DFT results

Within DD-PBE0 on HSE06 geometries, Nb on Zr's site next to Si on Zr's site in monoclinic ZrO2 [P21/c] (charge 0, spin 1/2, about C1 symmetry, nucleus: Zr with 7 O at 2.03 to 2.31 Å, 3.94 Å from the atom with the most spin) (remark: hardly checked against measurements for such a metal; the isotropic part is numerically unsure by about 3 MHz; the isotropic part lacks core polarization) is found to have an isotropic component of the ⁹¹Zr hyperfine tensor of -5.98 MHz.

Within DD-PBE0 on HSE06 geometries, H_i-Y_Zr in ordered Hf0.5Zr0.5O2 [No. 7] (polar orthorhombic phase, Hf and Zr in alternate (001) planes, charge -1, spin 1/2, about C1 symmetry, nucleus: Zr with 7 O at 2.05 to 2.25 Å, 3.53 Å from the atom with the most spin) (remark: hardly checked against measurements for such a metal; this charge is never the stable one; much of the isotropic part may be the PAW potential's error; the isotropic part is numerically unsure by about 3 MHz; the orbital term is left out, and may be large; the isotropic part lacks core polarization) is found to have an isotropic component of the ⁹¹Zr hyperfine tensor of -12.1 MHz.